{"compound": "Mn3Ni3AsP2", "space_group": "No. 189", "method": "r²SCAN", "K0 [GPa]": 130}
{"compound": "Ac2MgMnS5", "space_group": "No. 36", "method": "r²SCAN shifted to the HSE06 gap", "refractive index in the long-wavelength limit": 2.41, "clamped-ion dielectric permittivity ε(∞)": 5.81, "index of refraction n for 589 nm light": 2.53, "long-wavelength Δn": 0.034, "double refraction for 589 nm light": 0.033, "photon energy hν at the 1 per micron onset of direct absorption [eV]": 3.16}
{"compound": "SiOF2", "space_group": "No. 52", "method": "r²SCAN+rVV10", "E_hull [meV/atom]": 63, "cohesive energy Ec [eV atom⁻¹]": 5.59, "theoretical density [g/cc]": 2.12}
{"compound": "C18H16BrN", "space_group": "No. 2", "method": "r²SCAN+rVV10 shifted to the HSE06 gap", "n(589 nm) at 34° from the a axis": 1.68, "index of refraction at 29° to the b-axis for a wavelength of 589 nm": 1.85, "n(589 nm) at 57° from the a axis": 2.05}
{"compound": "Y6Bi3SbSe2", "space_group": "No. 12", "method": "r²SCAN+rVV10", "principal EFG component Vzz at the Sb site [×10²¹ V/m²]": -3.12, "Sb-site field-gradient asymmetry parameter": 0.16, "Sb NQCC (absolute value) [MHz]": 41.0, "highest zero-field quadrupole resonance frequency of the Sb nuclei [MHz]": 12.2, "principal EFG component Vzz at the Se site [×10²¹ V/m²]": -2.13, "Se-site field-gradient asymmetry parameter": 0.11}
{"compound": "SrLa5F17", "space_group": "No. 1", "method": "r²SCAN", "principal EFG component Vzz at the Sr site [×10²¹ V/m²]": 7.55, "Sr-site field-gradient asymmetry parameter": 0.26, "Sr NQCC (absolute value) [MHz]": 55.6, "highest zero-field quadrupole resonance frequency of the Sr nuclei [MHz]": 9.22}
{"compound": "V3(PO4)2 (vanadium(II) phosphate)", "space_group": "No. 2", "method": "r²SCAN+U", "E_hull [meV/atom]": 49, "theoretical density [g/cc]": 3.81}
{"compound": "Li3GaRh2O6", "space_group": "C2/m", "method": "r²SCAN with spin–orbit coupling", "hole-band spin splitting [meV]": 0.00, "spin-splitting parameter α of the valence band [eV Å]": 0.00, "CB spin splitting [meV]": 0.00, "spin-splitting coefficient α for conduction electrons [eV Å]": 0.00}
{"compound": "Cu(NO3)2·6H2O", "space_group": "No. 2", "method": "r²SCAN+rVV10", "elastic stiffness C45 [GPa]": -1.9, "elastic stiffness C46 [GPa]": -1.1, "elastic stiffness C56 [GPa]": 0.0}
{"compound": "CsScSn2F8", "space_group": "No. 2", "method": "r²SCAN", "density of states effective mass for electrons [mₑ]": 0.92, "conduction-band effective DOS at 300 K [cm⁻³]": 2.2e+19, "gap to the next-higher conduction band [eV]": 1.16, "hole effective mass mh* [mₑ]": 1.8, "hole density-of-states effective mass [mₑ]": 2.0, "effective density of states at the valence band edge at 300 K [cm⁻³]": 7.3e+19}
{"compound": "Ba2AuP", "space_group": "No. 160", "method": "r²SCAN+rVV10", "shear modulus G [GPa]": 14.3, "modulus of elasticity in tension [GPa]": 36.9, "Poisson's coefficient ν": 0.29, "theoretical density [g/cc]": 5.81, "B [GPa]": 29.3, "elastic anisotropy index Aᵁ": 0.31}
{"compound": "RbTl2UCl6", "space_group": "R3", "method": "r²SCAN+U", "ΔE to next VB (same spin) [eV]": 0.00, "energy separation between the spin-up and spin-down valence-band maxima [eV]": 2.56}
{"compound": "Cs4Ca3H10", "space_group": "No. 139", "method": "r²SCAN", "effective mass of conduction electrons within the a–b plane [mₑ]": 0.49}
{"compound": "TaV2Co5", "space_group": "No. 139", "method": "r²SCAN", "average volume per atom [Å³/atom]": 12.3}
{"compound": "SrMg2ZnIn", "space_group": "No. 107", "method": "r²SCAN", "principal EFG component Vzz at the In site [×10²¹ V/m²]": -3.36, "In-site field-gradient asymmetry parameter": 0.00, "In NQCC (absolute value) [MHz]": 62.8, "highest zero-field quadrupole resonance frequency of the In nuclei [MHz]": 10.5}
{"compound": "Na2Ca3PaSe6", "space_group": "No. 12", "method": "r²SCAN+rVV10 shifted to the HSE06 gap", "index of refraction along b at a wavelength of 589 nm": 2.29, "n (λ = 589 nm, E nearly ⊥ bc)": 2.30, "refractive index at 589 nm at 8° to the c axis": 2.34}